| crystal | space group | case | theory | remark | result |
|---|---|---|---|---|---|
| orthorhombic InAuSb₂ | Cmmm | - | DFT (PBEsol) | - | density of states within about 0.2 eV of the Fermi energy 0.541 states/eV per atom; G_Hill 15.17 GPa; Hill-averaged Young's modulus 41.58 GPa; Drude plasma energy ħω_p averaged over directions 7.076 eV; direction-averaged ρλ 9.767 10⁻¹⁶ Ω m²; ν (Hill average) 0.370 |
| trigonal K₂H₂IBr₃ | P3m1 | - | r2SCAN meta-GGA | - | hole effective mass (harmonic mean over directions) 2.699 m_0; highest zone-center phonon frequency of the computed cell 1411 cm^-1; energy relative to the composition-weighted average of KHBr₂ and KHI₂ in their P63/mmc forms 2.009 meV/atom |
| Pb4SiGe3 | P3m1 | - | AM05 | - | volume 31.9 Å³/atom |
| trigonal Ga₃P₂As | P3m1 | - | r2SCAN0 | - | computed electronic band gap 2.96 eV |
| FrLaS2 | P63/mmc | - | PET-MAD-S 1.6+D3(BJ) (machine-learned potential) | - | G_Hill 20.40 GPa; Hill-averaged Young's modulus 52.10 GPa; second-order elastic constant C11 75.04 GPa; second-order elastic constant C12 25.34 GPa; second-order elastic constant C13 22.12 GPa; second-order elastic constant C33 62.50 GPa |
| CsBe4As3 | P4/mmm | - | evGW0@r2SCAN | - | computed minimum direct band gap 1.497 eV |
| rhombohedral Sr₂PtPd₃ | R3̄m | - | r2SCAN meta-GGA | - | lattice parameter along the a axis 5.554 angstrom; c-axis lattice parameter 13.55 angstrom; volumetric mass density 9.491 g/cm³; nearest-neighbor distance averaged over all atoms 2.925 angstrom; shortest bond length from Sr to its first coordination sphere 3.236 angstrom; longest center-to-vertex distance in the Sr coordination polyhedron 3.412 angstrom |
| HgZnO2 | R3m | - | MS-B86bl | - | formation enthalpy -0.59 eV atom⁻¹ |
| tetragonal AuPt₂Zn | I4̄m2 | (001) in-plane biaxial strain of -3% | HSE06 hybrid DFT | - | computed electronic band gap 0.00 eV |
| monoclinic Cd₂Hg₄Se₅S | Cm | - | HSEsol | doubtful: it includes the strain energy of another functional's geometry | energy relative to the composition-weighted average of CdHg₂S₃ and CdHg₂Se₃ in their Cmc21 forms -0.398 meV/atom |
| Rb2BaCd2O4 | C2/m | - | r2SCAN meta-GGA | - | softest optical mode frequency at q = 0 (negative if unstable) 57.64 cm^-1 |
| monoclinic NbAsP | C2/m | [001], [010] shear strain component = +3.6% | N12 | - | softest optical mode frequency at q = 0 (negative if unstable) 145.1 cm^-1 |